rev-vdW-DF2 predicts that the band of the rock of CH2 bonded to C and Ru (mixed with the twist of CH2 bonded to C and Ru; rock of CH3 bonded to C; the highest in wavenumber of 3 such; one mode per cell) at the reacting site after the step Ru(dmbd)(CO)3 → Ru(dmbd)(CO)2* + CO (dmbd = 2,3-dimethylbutadiene) on hydroxylated α-Al2O3(0001) surface with 15.3 bridging OH groups per nm² (simulation cell of 1.4 nm²) (remark: not checked against measurements; the product may have lower forms) has an infrared intensity (per cell, field normal to the surface) of 0.0 km/mol.